Computed values

K10O3I4 (space group I4/mmm, #139) | r2SCAN+rVV10 | theoretical least direct gap with spin-orbit coupling: 1.63 eV
Bi(TeO3)I (space group P2_1/c, #14) | r2SCAN+rVV10 | theoretical least direct gap with spin-orbit coupling: 2.36 eV
Na2SrPbF6 (sodium strontium lead fluoride) (space group R3, #146) | DFT-r2SCAN | theoretical least direct gap with spin-orbit coupling: 4.91 eV
RbKHfS3 (rubidium potassium hafnium sulfide) (space group C2/c, #15) | r2SCAN+rVV10 | theoretical least direct gap with spin-orbit coupling: 2.75 eV
LaPtF7 (space group P21/c) | DFT-r2SCAN | theoretical least direct gap with spin-orbit coupling: 2.88 eV
K2BiNpO6 (potassium bismuth neptunium oxide) (space group Fm-3m, #225) | DFT-r2SCAN | theoretical least direct gap with spin-orbit coupling: 0.61 eV
ScTa(PO4)2(SO4) (space group Cc, #9) | DFT-r2SCAN | theoretical least direct gap with spin-orbit coupling: 3.72 eV
Pb3In2Cl8 (space group C2/m) | r2SCAN+rVV10 | theoretical least direct gap with spin-orbit coupling: 2.02 eV
In2SnSe5 (space group P1) | r2SCAN+rVV10 | theoretical least direct gap with spin-orbit coupling: 1.20 eV
WO3 (tungsten trioxide) (space group P6_3cm, #185) | DFT-r2SCAN | theoretical least direct gap with spin-orbit coupling: 2.27 eV; vs observed: WO3 (P21/c): smallest direct gap = 3.5 eV (direct optical gap, photoelectrochemical)
CaAg2SnF8 (calcium silver tin fluoride) (space group P2/m, #10) | DFT-r2SCAN | theoretical least direct gap with spin-orbit coupling: 1.71 eV
Cs2PbIBrCl2 (space group I4mm, #107) | r2SCAN+rVV10 | theoretical least direct gap with spin-orbit coupling: 1.92 eV
KTl2PO4 (space group Pmn21) | r2SCAN+rVV10 | theoretical least direct gap with spin-orbit coupling: 1.72 eV
Na6I5Cl (space group C2/m, #12) | r2SCAN+rVV10 | theoretical least direct gap with spin-orbit coupling: 3.98 eV
MgCdI4 (magnesium cadmium iodide) (space group R-3m, #166) | r2SCAN+rVV10 | theoretical least direct gap with spin-orbit coupling: 2.84 eV
BiGaRh2S6 (bismuth gallium rhodium sulfide) (space group P2_1/m, #11) | DFT-r2SCAN | theoretical least direct gap with spin-orbit coupling: 1.19 eV
Rb6ZnTe4 (rubidium zinc telluride) (space group P6_3mc, #186) | r2SCAN+rVV10 | theoretical least direct gap with spin-orbit coupling: 1.55 eV
BiInMoO6 (bismuth indium molybdenum oxide) (space group P-31c, #163) | DFT-r2SCAN | theoretical least direct gap with spin-orbit coupling: 1.24 eV
RaAc2PdO5 (space group P4/mbm) | DFT-r2SCAN | theoretical least direct gap with spin-orbit coupling: 2.74 eV
TlBa2NpO6 (space group C2/m) | DFT-r2SCAN | theoretical least direct gap with spin-orbit coupling: 0.63 eV
CaGa2TeO6 (space group C2/c, #15) | DFT-r2SCAN | theoretical least direct gap with spin-orbit coupling: 3.48 eV
Li2HgCdF6 (lithium mercury cadmium fluoride) (space group Cm, #8) | DFT-r2SCAN | theoretical least direct gap with spin-orbit coupling: 3.04 eV
Rb2SbB3O8 (space group P2_1/c, #14) | DFT-r2SCAN | theoretical least direct gap with spin-orbit coupling: 4.59 eV
AgTaS3 (silver tantalum sulfide) (space group Pnma, #62) | DFT-r2SCAN | theoretical least direct gap with spin-orbit coupling: 0.82 eV